DFT results

With LAK on r²SCAN geometries, we obtain for an O atom (bonded to 1 In, 1 Ga and 1 Zn; 2.81 Å from the defect) at interstitial H (charge -1; as H on metal; nearest metals Zn at 1.7 Å, In at 1.9 Å, Ga at 2.9 Å, Zn at 3.4 Å and Zn at 3.5 Å) in In-Ga-Zn oxide (amorphous, 1:1:2 metal atomic ratio) (remark: such values missed their lab check; a learned potential made the glass; usually not the lowest form at this charge) a ¹⁷O quadrupolar coupling constant C_Q of 4.29 MHz.
With HSE06 on r²SCAN geometries, we obtain for an O atom (bonded to 1 In and 2 Ga; 2.77 Å from the defect) at interstitial H (charge +1; as a hydroxyl; nearest metals Ga at 2.3 Å, In at 2.4 Å, Ga at 2.5 Å, Ga at 2.8 Å and In at 3.0 Å) in In-Ga-Zn oxide (amorphous, 2:1:1 metal atomic ratio) (remark: such values missed their lab check; a learned potential made the glass) a ¹⁷O quadrupolar coupling constant C_Q of 5.03 MHz.